Simulation summary

compound & space group & theory & r2SCAN-calculated K$_{Reuss}$ at 300 K [GPa] & experiment \\
\hline
C$_{2}$InTi$_{3}$ MAX phase & - & r2SCAN, Reuss's bound at 300 K & 153.2 & - \\
S$_{8}$ScTi$_{4}$ & No. 166 & r2SCAN, Reuss's bound at 300 K & 63.1 & - \\
UMn & I213 & r2SCAN, Reuss's bound at 300 K & 65.1 & - \\
NiAs-type SbTi & No. 194 & r2SCAN+rVV10, Reuss's bound at 300 K & 92.6 & - \\
Gd6C3Cl5 & C2/m & r2SCAN, Reuss's bound at 300 K & 43.8 & - \\
Al$_{3}$Ni$_{4}$Ta & No. 166 & r2SCAN, Reuss's bound at 300 K & 179.3 & - \\
Y2Ni2Hg & Immm & r2SCAN, Reuss's bound at 300 K & 87.9 & - \\
CdS & No. 186 & r2SCAN, Reuss's bound at 300 K & 59.3 & CdS (wurtzite, P63mc): bulk modulus = 62 GPa (298 K) \\
CoNi & No. 166 & r2SCAN, Reuss's bound at 300 K & 209.5 & - \\
Cu2InBSe4 & I-42m & r2SCAN, Reuss's bound at 300 K & 72.9 & - \\
L12 Rh$_{3}$Ta & No. 221 & r2SCAN, Reuss's bound at 300 K & 276.7 & - \\
ordered Mg$_{0.8}$Zn$_{0.2}$Se & No. 160 & r2SCAN, Reuss's bound at 300 K & 50.7 & - \\
Al$_{2}$MgSi$_{2}$ & No. 164 & r2SCAN, Reuss's bound at 300 K & 64.3 & - \\
chalcopyrite CdP$_{2}$Sn & No. 122 & r2SCAN, Reuss's bound at 300 K & 63.3 & - \\
CaAs2O6 & P-31m & r2SCAN, Reuss's bound at 300 K & 115.9 & - \\
AlNi$_{4}$Si$_{3}$ & No. 146 & r2SCAN, Reuss's bound at 300 K & 186.7 & - \\